| Compound | Case | Method | Result |
|---|---|---|---|
| activated complex of the bimolecular gas-phase abstraction in which SiCl(CH3)3 and GeH3 react to form Si(CH3)3 and GeH3Cl | reaction path with 2S+1 = 2 | ωB97X-D3(BJ) | Si-Cl distance (breaking bond) 2.60 Å; Mayer bond order of the breaking Si–Cl bond 0.41; interatomic distance R(Ge-Cl) of the incipient bond 2.54 Å; forming-bond Ge-Cl Mayer BO 0.48 |
| the transition state of the gas-phase ligand exchange RuCl4 + SiH2Cl2 → RuHCl3 + SiHCl3 | singlet path | ωB97X-D3(BJ) | interatomic distance R(Si-Cl) of the incipient bond 2.19 Å; forming-bond Si-Cl Mayer BO 0.77 |
| gas-phase reaction SiHCl(OCH3)2 + CH3OH → SiH(OCH3)3 + HCl | - | ωB97X-D3(BJ) | reacting Si-Cl bond length in reactant 1 2.06 Å; Mayer bond index for the Si-Cl bond that reacts in the first reactant 1.12; Hirshfeld partial charge on the Si atom of the first reactant 0.46 e; H–O interatomic distance for the bond undergoing reaction in the second reactant 0.96 Å; H–O Mayer bond order in the second reactant (reacting bond) 0.98 |
| reaction intermediate of IrCl3 + SiH(CH3)3 → IrHCl2 + SiCl(CH3)3 (ligand exchange, gas phase) | triplet, whose only reacting bonds are the old Ir-Cl and the new Ir-H | ωB97X-D3(BJ) | r(Si–Cl) for the bond made in the reaction 3.32 Å; Mayer bond index of the Si-Cl bond that the reaction creates 0.07 |
| exit-channel complex of the gas-phase SnCl2 + Si2Cl6 → Sn(SiCl3)Cl + SiCl4 silylation | multiplicity = 1 | ωB97X-D3(BJ) | r(Si–Cl) for the bond made in the reaction 2.02 Å; Mayer bond index of the Si-Cl bond that the reaction creates 1.23 |
| product complex for the gas-phase ligand-exchange reaction RuHCl(CO)3 + SiH4 → RuH2(CO)3 + SiH3Cl | multiplicity = 1 | ωB97X-D3(BJ) | r(Si–Cl) for the bond made in the reaction 2.10 Å; Mayer bond index of the Si-Cl bond that the reaction creates 1.07 |
| the transition state of the gas-phase addition W((CH3)3CN)2(N(CH3)2)2 + SiH2Cl2 → W(SiH2ClNC(CH3)3)((CH3)3CN)(N(CH3)2)2Cl | singlet path | ωB97X-D3(BJ) | Si-Cl distance (breaking bond) 2.43 Å; Mayer bond order of the breaking Si–Cl bond 0.59; interatomic distance R(W-Cl) of the incipient bond 3.19 Å; forming-bond W-Cl Mayer BO 0.28; interatomic distance R(Si-N) of the incipient bond 1.79 Å; forming-bond Si-N Mayer BO 0.87 |
| product complex for the gas-phase ligand-exchange reaction AlH2Cl + SiH4 → AlH3 + SiH3Cl | multiplicity = 1 | ωB97X-D3(BJ) | r(Si–Cl) for the bond made in the reaction 2.10 Å; Mayer bond index of the Si-Cl bond that the reaction creates 0.95 |